Simulation summary

a-SiO$_2$ with 4.1 F atoms/nm², etch step (*O)SiF3 + HF(g) + NH3(g) → *OH + NH3(g) + SiF4(g) (HF breaking the last Si-O back bond, with NH3 as the proton's relay; once the site has reacted with 2 HF), Si center with bond distances of 1.56, 1.57 and 1.57 Å to F and 1.60 Å to O before reaction, 1.60 Å bond cleaved, 1.45 nm² simulation cell
functional: r2SCAN+rVV10
remark: one edge is a state of the slab's back; one patch of a glass that a learned potential made; one site of one small amorphous model; the surface is metastable, as it has a lower form
slab HOMO energy vs. vacuum before the reaction step: -8.70 eV
lowest unoccupied level of the slab relative to the vacuum level before reaction: -2.14 eV
highest occupied energy level of the slab relative to vacuum after the reaction step and removal of any gaseous product: -8.47 eV
slab LUMO energy vs. vacuum after reaction, with any gas-phase product removed: -1.99 eV

amorphous Si$_3$N$_4$ functionalized with NH$_2$ (4.3/nm²) and NH (4.3/nm²), etch step (*N)SiF3 + H2O(g) → *NH + SiF3(OH)(g) (H2O breaking the last Si-N back bond; once the site has reacted with 2 HF), Si center with bond distances of 1.57, 1.58 and 1.59 Å to F and 1.68 Å to N before reaction, 1.68 Å bond cleaved, 1.16 nm² simulation cell
functional: r2SCAN+rVV10
remark: its edge-sharing tetrahedra may be unusually reactive; one patch of a glass that a learned potential made; one site of one small amorphous model; the reference surface relaxed to a lower form; the surface is metastable, as it has a lower form
highest occupied energy level of the slab relative to vacuum after the reaction step and removal of any gaseous product: -4.79 eV
slab LUMO energy vs. vacuum after reaction, with any gas-phase product removed: -0.76 eV
outward surface dipole change per cell from before to after the step, with any gas-phase product removed: 0.20 e Å